Simulation summary

Within one-shot HSE06 on r2SCAN+rVV10 orbitals and geometries, a polar o-phase (Pca21) Hf₀.₅Zr₀.₅O₂ (011) film with 8 layers of metal ions and vacuum on both sides (polar axis [001], Hf planes alternating with Zr planes, adsorbed F⁻ (positive face) and H⁺ (negative face), each at a coverage of 1 per 37 Å²) (remark: not checked against measurements; the bare film is only metastable; sensitive to the arrangement of H) is found to have a change in ionization potential relative to the bare film (from the bulk VBM, averaged over both surfaces) of 1.13 eV.
a polar o-phase (Pca21) HfO₂ (101) film with 8 layers of metal ions and vacuum on both sides (polar c axis, 3 O replaced with F (2 F per O) on each face of a 36 Å² surface cell) was studied in r2SCAN+rVV10 (remark: not checked against measurements; the bare film is only metastable; it may have no barrier to the lower form; only metastable), where its change in ionization potential relative to the bare film (from the bulk VBM, averaged over both surfaces) equals 2.89 eV.
an isolated slab with 8 metal-atom layers built from bulk P42/nmc ZrO₂ in the (112) orientation (NH₃ adsorbed on both surfaces at 1 per 37 Å² each, indexed to lattice parameters 3.6, 3.6 and 5.2 Å) was studied in one-shot HSE06 on r2SCAN+rVV10 orbitals and geometries (remark: not checked against measurements; the bare film is only metastable; it may have no barrier to the lower form; sensitive to the arrangement of H; only metastable), where its change in ionization potential relative to the bare film (from the bulk VBM, averaged over both surfaces) equals 0.24 eV.